Computed values

Compound	Symmetry	Case	Method	Surface energy [J/m2]
tetragonal ScZr2In	I4/mmm, #139	(112) face	r2SCAN+rVV10	1.63
hexagonal CaZnSn	P63mc, #186	(0001) face	DFT (r2SCAN)	0.85
rhombohedral AlVO3	R-3, #148	(10-14) face	DFT (r2SCAN)	1.79
monoclinic Ba6RhAu3	P21/c, #14	(011) face	DFT (r2SCAN)	0.44
BaPd6Ga4	P-6m2	(30-31) surface	DFT (r2SCAN)	1.10
hexagonal Dy5Tl3	P63/mcm, #193	(0001) face	DFT (r2SCAN)	0.99
triclinic Ni3Pt2	P-1, #2	(01-1) face	DFT (r2SCAN)	1.76
tetragonal HfZn8Si7Sb16	I-4, #82	(114) face	DFT (r2SCAN)	0.64
ScInS3	C2/m	(11-2) surface	DFT (r2SCAN)	0.51
tetragonal Nb2ReB2	P4/mbm, #127	(110) face	DFT (r2SCAN)	3.41
Ho2Al3	Fdd2	(331) surface	DFT (r2SCAN)	1.29
CaPd4P3	Pnma	(100) surface	DFT (r2SCAN)	0.61